Simulation summary

HSE predicts that V₂WCr₃(100) in Cmmm, No. 65 (4.1 Å film) has a computed energy gap of 0.0 eV.
HSE gives Zn₄SiGeO₈ in I4̄, No. 82 a computed energy gap of 4.3 eV.
r²SCAN gives CuCdHgGaSe₄ in C2, No. 5 an average volume per atom of 25 Å³/atom.
rVV10 gives a neutral Hf self-interstitial (Hfᵢ) in HfTa₂Pt₂S₁₀ in P1̄, No. 2 (30-atom cell, from the pure elements) an E_f of -2.4 eV.